DFT results

compound  space group  method  remark  energy relative to the P-62m structure [meV/atom]
Pd2Si  R-3m, no. 166  DFT-HSE06  doubtful: it includes the strain energy of another functional's geometry  113.0